First-principles data

When LiScUSe<sub>4</sub> (space group Imma) is calculated with HSE, the calculated E<sub>g</sub> (direct) is 2.07 eV.

We ran r²SCAN on CaLa<sub>2</sub>Ni<sub>4</sub>Al<sub>2</sub> (space group C2/m) and found that its resistivity–mean free path product along the worst axis is 26.2 ×10⁻¹⁶ Ω m².